Calculated properties

According to DD-r²SCAN, the Si vacancy (V(Si)) in zircon (ZrSiO4) (M_tot = 2 μ_B at q = 0, M_tot = 1 μ_B at q = -1) (remark: the same atoms are lower as another defect; such values missed their lab check) has a Franck–Condon shift d_FC in charge state 0, from the geometry of charge state -1 of 1.44 eV, a HR factor, q = 0, starting at the q = -1 geometry of 35, a ħω_eff, charge state q = 0, along the 0/-1 configuration coordinate of 36 meV, a Franck–Condon shift d_FC in charge state -1, from the geometry of charge state 0 of 1.67 eV, a HR factor, q = -1, starting at the q = 0 geometry of 34 and a ħω_eff, charge state q = -1, along the 0/-1 configuration coordinate of 44 meV.
At the HSE level, the B–Au complex (B(Si)–Au(Si)) in Si (M_tot = 2 μ_B at q = 0, M_tot = 3 μ_B at q = -1) (remark: the spin is unsure; the pair isn't bound at some charges; such values missed their lab check) shows a Franck–Condon shift d_FC in charge state 0, from the geometry of charge state -1 of 0.09 eV, a HR factor, q = 0, starting at the q = -1 geometry of 4.6, a ħω_eff, charge state q = 0, along the 0/-1 configuration coordinate of 20 meV, a Franck–Condon shift d_FC in charge state -1, from the geometry of charge state 0 of 0.10 eV, a HR factor, q = -1, starting at the q = 0 geometry of 4.6 and a ħω_eff, charge state q = -1, along the 0/-1 configuration coordinate of 21 meV.
According to HSE, Si on Ga's site next to a vacancy of Ga in wurtzite GaN (space group P63mc) (net spin 1 μB at charge -1 and 0 μB at charge -2) (remark: such values missed their lab check) has a Franck–Condon shift d_FC in charge state -1, from the geometry of charge state -2 of 0.56 eV, a HR factor, q = -1, starting at the q = -2 geometry of 13, a ħω_eff, charge state q = -1, along the -1/-2 configuration coordinate of 37 meV, a Franck–Condon shift d_FC in charge state -2, from the geometry of charge state -1 of 0.66 eV, a HR factor, q = -2, starting at the q = -1 geometry of 14 and a ħω_eff, charge state q = -2, along the -1/-2 configuration coordinate of 40 meV.
According to r²SCAN, S on As's site next to a vacancy of Ga in zinc-blende GaAs (space group F-43m) (net spin 2 μB at charge 0 and 1 μB at charge -1) (remark: the spin is unsure; depends on the cell's size; from an extrapolated curve; such values missed their lab check) has a Franck–Condon shift d_FC in charge state 0, from the geometry of charge state -1 of 0.04 eV and a HR factor, q = 0, starting at the q = -1 geometry of 3.7.
At the r²SCAN level, the vacancy–Sc complex (V(O)–Sc(Hf)) in HfZrO4 (space group No. 7) (2Hf+1Zr-coordinated O site (mean 2.11 Å), net spin polarization 1 μB in the 0 charge state and 0 μB in the -1 charge state, -1 state taken in its metastable configuration) (remark: such values missed their lab check) shows a Franck–Condon shift d_FC in charge state 0, from the geometry of charge state -1 of 0.82 eV, a HR factor, q = 0, starting at the q = -1 geometry of 21, a ħω_eff, charge state q = 0, along the 0/-1 configuration coordinate of 31 meV, a Franck–Condon shift d_FC in charge state -1, from the geometry of charge state 0 of 0.73 eV, a HR factor, q = -1, starting at the q = 0 geometry of 19 and a ħω_eff, charge state q = -1, along the 0/-1 configuration coordinate of 29 meV.
According to DD-r²SCAN, the vacancy–vacancy complex (V(O)–V(O)) in α-Al2O3 (space group No. 167) (M_tot = 0 μ_B at q = 0, M_tot = 1 μ_B at q = -1) (remark: such values missed their lab check) has a Franck–Condon shift d_FC in charge state 0, from the geometry of charge state -1 of 1.35 eV, a HR factor, q = 0, starting at the q = -1 geometry of 28, a ħω_eff, charge state q = 0, along the 0/-1 configuration coordinate of 39 meV, a Franck–Condon shift d_FC in charge state -1, from the geometry of charge state 0 of 1.15 eV, a HR factor, q = -1, starting at the q = 0 geometry of 26 and a ħω_eff, charge state q = -1, along the 0/-1 configuration coordinate of 33 meV.
According to DD-r²SCAN, the C–B complex (C(Si)–B(Si)) in β-Si3N4 (spin-polarized, total moment 2 μB at charge state +1 and 1 μB at charge state 0, not the lowest-energy structure but a metastable one at charge state 0) (remark: such values missed their lab check) has a Franck–Condon shift d_FC in charge state +1, from the geometry of charge state 0 of 1.02 eV, a HR factor, q = +1, starting at the q = 0 geometry of 16, a ħω_eff, charge state q = +1, along the +1/0 configuration coordinate of 58 meV, a Franck–Condon shift d_FC in charge state 0, from the geometry of charge state +1 of 1.16 eV, a HR factor, q = 0, starting at the q = +1 geometry of 17 and a ħω_eff, charge state q = 0, along the +1/0 configuration coordinate of 64 meV.
According to r²SCAN, Co incorporated on the La sublattice (Co(La)) in hexagonal La2O3 (space group No. 164) (M_tot = 5 μ_B at q = +3, M_tot = 6 μ_B at q = +2) (remark: the same atoms are lower as another defect; may be a broken-symmetry spin state; the spin is unsure; one charge would lose its carrier to a band; from an extrapolated curve; such values missed their lab check) has a Franck–Condon shift d_FC in charge state +3, from the geometry of charge state +2 of 0.60 eV and a HR factor, q = +3, starting at the q = +2 geometry of 27.
At the HSE level, As incorporated on the Ga sublattice (As(Ga)) in GaP (M_tot = 0 μ_B at q = 0, M_tot = 1 μ_B at q = -1) (remark: from an extrapolated curve; such values missed their lab check) shows a Franck–Condon shift d_FC in charge state -1, from the geometry of charge state 0 of 0.46 eV and a HR factor, q = -1, starting at the q = 0 geometry of 53.
According to HSE, Pd incorporated on the Al sublattice (Pd(Al)) in In3AlAs4 (space group No. 215) (ordered phase of the alloy) (remark: unreliable, as a larger cell changes the relaxation energy greatly) has a relaxation energy for hole capture in charge state -1 of 0.15 eV and an avg. phonon energy (h⁺ capture at q = -1) of 15 meV.
At the r²SCAN level, Pt on Mg's site in MgO (space group Fm-3m) (net spin 1 μB at charge +1 and 2 μB at charge 0) (remark: such values missed their lab check) shows a Franck–Condon shift d_FC in charge state +1, from the geometry of charge state 0 of 1.48 eV, a HR factor, q = +1, starting at the q = 0 geometry of 21, a ħω_eff, charge state q = +1, along the +1/0 configuration coordinate of 64 meV, a Franck–Condon shift d_FC in charge state 0, from the geometry of charge state +1 of 1.65 eV, a HR factor, q = 0, starting at the q = +1 geometry of 25 and a ħω_eff, charge state q = 0, along the +1/0 configuration coordinate of 62 meV.
At the DD-r²SCAN level, a substitutional Pd atom (Pd(Ge)) in Ge (M_tot = 0 μ_B at q = 0, M_tot = 1 μ_B at q = -1) (remark: the spin is unsure; such values missed their lab check) shows a Franck–Condon shift d_FC in charge state 0, from the geometry of charge state -1 of 0.15 eV, a HR factor, q = 0, starting at the q = -1 geometry of 18, a ħω_eff, charge state q = 0, along the 0/-1 configuration coordinate of 9 meV, a Franck–Condon shift d_FC in charge state -1, from the geometry of charge state 0 of 0.07 eV, a HR factor, q = -1, starting at the q = 0 geometry of 10 and a ħω_eff, charge state q = -1, along the 0/-1 configuration coordinate of 7 meV.
According to HISS, Ca on Hf's site next to interstitial H in monoclinic HfO2 (space group P21/c) (net spin 0 μB at charge +1 and 1 μB at charge 0, in a metastable form at charge 0) (remark: one charge is never the lowest (negative U); from an extrapolated curve; such values missed their lab check) has a Franck–Condon shift d_FC in charge state +1, from the geometry of charge state 0 of 3.86 eV.
At the HISS level, Se incorporated on the O sublattice (Se(O)) in bixbyite In2O3 (space group No. 206) (M_tot = 0 μ_B at q = +4, M_tot = 1 μ_B at q = +3) (remark: it has rearranged away from the named sites; one charge is never the lowest (negative U); from an extrapolated curve; such values missed their lab check) shows a Franck–Condon shift d_FC in charge state +3, from the geometry of charge state +4 of 1.97 eV and a HR factor, q = +3, starting at the q = +4 geometry of 83.
According to DD-RSH-CAM, La incorporated on the B sublattice (La(B)) in zinc blende BP (remark: not converged with the cell's size; unreliable, as a larger cell changes the relaxation energy greatly) has a Franck–Condon shift for electron capture at charge +1 of 0.16 eV.
At the r²SCAN level, Al on the As site (Al(As)) in AlAs (M_tot = 2 μ_B at q = +2, M_tot = 3 μ_B at q = +1) (remark: one charge is never the lowest (negative U); one charge would lose its carrier to a band; from an extrapolated curve; such values missed their lab check) shows a Franck–Condon shift d_FC in charge state +2, from the geometry of charge state +1 of 0.21 eV and a HR factor, q = +2, starting at the q = +1 geometry of 13.
At the HISS level, Mg incorporated on the Ge sublattice (Mg(Ge)) in alpha-quartz GeO2 (space group No. 152) (spin-polarized, total moment 0 μB at charge state 0 and 1 μB at charge state -1, not the lowest-energy structure but a metastable one at charge state -1) (remark: it has rearranged away from the named sites; such values missed their lab check) shows a Franck–Condon shift d_FC in charge state 0, from the geometry of charge state -1 of 2.76 eV.
At the DD-r²SCAN level, the O–O complex (O(i)–O(i)) in InGaZnO4 (space group No. 10) (cation-ordered structure, total magnetic moment 1 μB for q = +1 and 0 μB for q = 0) (remark: one charge is never the lowest (negative U); the pair isn't bound at some charges; such values missed their lab check) shows a Franck–Condon shift d_FC in charge state +1, from the geometry of charge state 0 of 1.22 eV and a Franck–Condon shift d_FC in charge state 0, from the geometry of charge state +1 of 1.92 eV.
At the HSE level, C incorporated on the N sublattice (C(N)) in hexagonal BN (M_tot = 0 μ_B at q = +1, M_tot = 1 μ_B at q = 0) (remark: such values missed their lab check) shows a Franck–Condon shift d_FC in charge state +1, from the geometry of charge state 0 of 0.22 eV, a HR factor, q = +1, starting at the q = 0 geometry of 2.3, a ħω_eff, charge state q = +1, along the +1/0 configuration coordinate of 60 meV, a Franck–Condon shift d_FC in charge state 0, from the geometry of charge state +1 of 0.24 eV, a HR factor, q = 0, starting at the q = +1 geometry of 2.5 and a ħω_eff, charge state q = 0, along the +1/0 configuration coordinate of 65 meV.
According to DD-r²SCAN, Cr incorporated on the Ti sublattice (Cr(Ti)) in tetragonal SrTiO3 (space group No. 140) (M_tot = 0 μ_B at q = +2, M_tot = 1 μ_B at q = +1) (remark: the same atoms are lower as another defect; a lower electronic state was found; depends on the cell's size; may include a distortion of the host itself; such values missed their lab check) has a Franck–Condon shift d_FC in charge state +2, from the geometry of charge state +1 of 0.95 eV, a HR factor, q = +2, starting at the q = +1 geometry of 20, a ħω_eff, charge state q = +2, along the +2/+1 configuration coordinate of 39 meV, a Franck–Condon shift d_FC in charge state +1, from the geometry of charge state +2 of 0.99 eV, a HR factor, q = +1, starting at the q = +2 geometry of 22 and a ħω_eff, charge state q = +1, along the +2/+1 configuration coordinate of 36 meV.
At the HSE level, a substitutional Zn atom (Zn(C)) in cubic diamond (C) (M_tot = 1 μ_B at q = -1, M_tot = 0 μ_B at q = -2) (remark: such values missed their lab check) shows a Franck–Condon shift d_FC in charge state -1, from the geometry of charge state -2 of 0.15 eV, a HR factor, q = -1, starting at the q = -2 geometry of 2.6, a ħω_eff, charge state q = -1, along the -1/-2 configuration coordinate of 59 meV, a Franck–Condon shift d_FC in charge state -2, from the geometry of charge state -1 of 0.16 eV, a HR factor, q = -2, starting at the q = -1 geometry of 2.5 and a ħω_eff, charge state q = -2, along the -1/-2 configuration coordinate of 62 meV.
According to HISS, Ca on Sn's site in rutile SnO2 (space group P42/mnm) (net spin 3 μB at charge +1 and 2 μB at charge 0) (remark: the spin is unsure; such values missed their lab check) has a Franck–Condon shift d_FC in charge state +1, from the geometry of charge state 0 of 1.30 eV, a HR factor, q = +1, starting at the q = 0 geometry of 39, a ħω_eff, charge state q = +1, along the +1/0 configuration coordinate of 29 meV, a Franck–Condon shift d_FC in charge state 0, from the geometry of charge state +1 of 1.41 eV, a HR factor, q = 0, starting at the q = +1 geometry of 38 and a ħω_eff, charge state q = 0, along the +1/0 configuration coordinate of 33 meV.
At the r²SCAN level, Ir incorporated on the Zn sublattice (Ir(Zn)) in ZnO (M_tot = 1 μ_B at q = +2, M_tot = 2 μ_B at q = +1) (remark: from an extrapolated curve; such values missed their lab check) shows a Franck–Condon shift d_FC in charge state +1, from the geometry of charge state +2 of 0.91 eV and a HR factor, q = +1, starting at the q = +2 geometry of 35.
According to DD-r²SCAN, Ca incorporated on the Y sublattice (Ca(Y)) in cubic Y2O3 (space group No. 206) (Y site type: 6 × O at mean 2.28 Å, spin polarization 2 μB at q = +1 and 1 μB at q = 0) (remark: the same atoms are lower as another defect; from an extrapolated curve; such values missed their lab check) has a Franck–Condon shift d_FC in charge state +1, from the geometry of charge state 0 of 1.21 eV and a HR factor, q = +1, starting at the q = 0 geometry of 33.